Computed values

HfO2 (Pca21), C on O's site, on the O site with 4 Hf neighbours at a mean 2.18 Å, net spin 0 μB at charge +6 and 1 μB at charge +5, in a metastable form at charge +5 / HISS (remark: it has rearranged away from the named sites; one charge is never the lowest (negative U); an unsure charge correction; a lower structure may be missing; such values missed their lab check) / Franck–Condon energy EFC in final charge state +6, from the ground-state geometry of initial charge state +5 1.33 eV / Huang-Rhys parameter for charge state +6, from the relaxed geometry of charge state +5 37 / effective phonon energy ħΩ in charge state +6, along the +6/+5 configuration coordinate 31 meV / Franck–Condon energy EFC in final charge state +5, from the ground-state geometry of initial charge state +6 1.17 eV / Huang-Rhys parameter for charge state +5, from the relaxed geometry of charge state +6 33 / effective phonon energy ħΩ in charge state +5, along the +6/+5 configuration coordinate 30 meV
reaction of adsorbed NH with adsorbed O to form adsorbed OH and adsorbed N on platinum (111) / rev-vdW-DF2 (remark: this method missed its lab check) / activation barrier from reactants adsorbed at infinite separation 1.56 eV